Computed values

With r2SCAN on HSE06 geometries, we obtain for Zr replacing Hf complexed with Ta replacing Hf in o-HfO₂ in #29 (charge -1, spin 1, about C1 symmetry, nucleus: O with 2 Hf at 2.08 to 2.09 Å and 1 Ta at 2.12 Å, 2.12 Å from the atom with the most spin) (remark: the electron may be partly the host's own) a C_Q(¹⁷O) of 1.97 MHz and a spin-up minus spin-down electron count in the atom's Voronoi cell of 0.064 electrons.